Calculated properties

Calculations on the gas-phase dissociative electron attachment e⁻ + HOI → OH⁻ + I with ωB97M-V//ωB97X-D3(BJ) (remark: not checked against measurements) yield a 0 K thermochemical threshold energy of 0.23 eV.
Calculations on hydrogen trapped by the nickel vacancy in Ni₂Al₃ (P3̄m1, No. 164) (H coordinated by 2 Al) with r2SCAN+rVV10 on rescaled r2SCAN geometries (remark: not checked against measurements) yield a binding energy E_b between the vacancy and the H interstitial (zero-point vibrations omitted, positive if binding is favourable) of 0.31 eV and an E_b(H–vacancy) for interstitial H (positive = bound, incl. r²SCAN ZPE) of 0.36 eV.
Calculations on an O vacancy in amorphous In-Ga-Zn oxide (In:Ga:Zn = 1:3:6) (154-atom sample no. 6) with HISS + transition-state theory with r2SCAN prefactors (remark: a learned potential made the glass; not checked against measurements; corrected for the glass's own relaxation) yield an activation energy of the defect's diffusivity at charge +2, 100 to 400 °C of 1.36 eV and an Arrhenius pre-exponential of the diffusivity as log10(D_0 in cm²/s), q = +2, T = 100–400 °C of -3.5.
With B2GP-PLYP-D3(BJ)//ωB97X-D3(BJ), we obtain for the gas-phase dissociation GeH2Et2 → GeHEt2 + H (remark: not checked against measurements) a D_0 of 3.54 eV.